First-principles data

Q: What does rev-vdW-DF2 give for c-[C(CHC)CH(O)CHCCHCH]* + O* → c-[C(CHC)CH(O)CHCCCH]* + OH* on Ru(10-11)?
A: The dTS(C-H), breaking bond is 1.48 Å, the H-O bond length in the transition state (forming bond) is 1.19 Å, the magnitude of the imaginary vibrational wavenumber at the saddle point, slab kept rigid is 1396 cm⁻¹, the total net Bader charge of the adsorbed species in the TS geometry is -2.25 e and the ΔE_ZPE‡ for the forward reaction is -0.13 eV.

Q: What does rev-vdW-DF2 give for the dissociation of adsorbed CH3CH2CH2 into adsorbed CH3CHCH2 and H on Ir(211)?
A: The dTS(C-H), breaking bond is 1.38 Å, the magnitude of the imaginary vibrational wavenumber at the saddle point, slab kept rigid is 420 cm⁻¹, the total net Bader charge of the adsorbed species in the TS geometry is -0.01 e and the ΔE_ZPE‡ for the forward reaction is -0.11 eV.